DFT results

compound; symmetry; system; functional; remark; result
monoclinic La3Nb8O24; #12; -; r2SCAN; -; formation energy -3.1 eV per atom
Ba2Cu2HfSe5; C2/m; neutral Se vacancy, Se-rich; r2SCANh; -; formation energy 3.4 eV
orthorhombic Y2Ru2Al; #71; (013) slab; r2SCAN; -; surface energy 1.4 J/m²
orthorhombic NbGaGe; #43; -; r2SCAN; -; "shear modulus 102 GPa; Young's modulus 249 GPa"
trigonal palladium metaarsenate; #162; point defect C_{i}; r2SCAN; with the framework broken; binding energy of one added C atom -3.94 eV
tetragonal CaSm2FeS5; #140; -; r2SCAN; -; formation energy -1.9 eV per atom
orthorhombic TaBeZn; #74; (211) slab; r2SCAN; -; surface energy 2.5 J/m²
orthorhombic ZnTi6N4; #63; point defect P_{i}; r2SCAN; -; change of the cell's net moment with one P atom added 0.00 μB
Sr2PtTiO6; I4/m; interstitial Be; r2SCAN, against HSE06's band edges; -; "defect's donor level, below the conduction-band bottom 0.62 eV; defect's deepest level, from the nearer band edge 0.62 eV"
tetragonal platinum(II) oxide; -; (101) slab; PBEsol; -; work function 5.7 eV
orthorhombic Ni4Si; #65; (001) slab; r2SCAN; -; surface energy 2.5 J/m²
La3Al2Sn2; Immm; -; PBEsol; -; formation energy -0.7 eV per atom